Calculated properties

Compound	Symmetry	System	Theory	Result
LaAgPbSb	P4/nmm	+4.5% biaxial strain in the (110) plane	GGA-PBE	lattice constant a 4.701 Å; lattice constant c 10.58 Å; density 8.204 g/cm³; mean distance to the nearest neighbour 3.110 Å; shortest distance from Ag to its first shell of neighbours 2.955 Å; longest distance from Ag to its first shell of neighbours 3.624 Å
monoclinic NbVWS8	Cm, #8	under an applied pressure of 1 GPa	r2SCAN+D3(BJ)	lattice constant a 22.65 Å; lattice constant b 4.440 Å; lattice constant c 5.672 Å; density 3.401 g/cm³; mean distance to the nearest neighbour 2.187 Å; shortest distance from V to its first shell of neighbours 2.000 Å
trigonal TiPt4Te6Se4	P3m1, #156	under biaxial strain of +2.4% in the (0001) plane	rev-vdW-DF2	lattice constant a 4.003 Å; lattice constant c 26.07 Å; density 8.766 g/cm³; mean distance to the nearest neighbour 2.678 Å; shortest distance from Te to its first shell of neighbours 2.669 Å; longest distance from Te to its first shell of neighbours 2.821 Å
monoclinic Sm2CoNiO6	P2_1/c, #14	-	PBE+U	lattice constant a 5.337 Å; lattice constant b 5.567 Å; lattice constant c 9.286 Å; β of the conventional cell 125.1 °
Ba3HfTi2O9	Cm	-2.25% biaxial strain in the (001) plane	GGA-PBEsol	lattice constant a 9.684 Å; lattice constant b 5.582 Å; lattice constant c 7.098 Å; density 7.186 g/cm³; mean distance to the nearest neighbour 2.136 Å; shortest distance from Ba to its first shell of neighbours 2.791 Å
rhombohedral ordered In0.2Ga0.8N	R3m, #160	under biaxial strain of -3% in the (0001) plane	LDA	lattice constant a 3.120 Å; lattice constant c 40.30 Å; density 6.797 g/cm³; mean distance to the nearest neighbour 1.926 Å; shortest distance from In to its first shell of neighbours 2.047 Å; longest distance from In to its first shell of neighbours 2.135 Å
TaSiC2	P63mc	-	GGA-PBEsol	lattice constant a 3.188 Å; lattice constant c 11.04 Å; density 7.967 g/cm³; mean distance to the nearest neighbour 1.954 Å
Pb2ScTaO6	P4/mmm	-	r²SCAN	lattice constant a 4.056 Å; lattice constant c 8.197 Å; density 9.065 g/cm³; mean distance to the nearest neighbour 2.145 Å; shortest distance from Pb to its first shell of neighbours 2.713 Å; longest distance from Pb to its first shell of neighbours 3.064 Å